Neutral Cu in an interstitial position (Cu$_\text{i}$) in orthorhombic PbBaO$_{3}$ (30-atom supercell, elemental reference states) was studied in PET-OMAD-S (machine-learned potential), where its defect formation energy equals 1.39 eV. Within BLYP, the neutral P vacancy (VP) (site 1 of 2) in La$_{5}$P$_{4}$Sb (No. 12) (30-atom supercell, elemental reference states) (remark: doubtful: it includes the strain energy of another functional's geometry) is found to have a defect formation energy of 3.23 eV.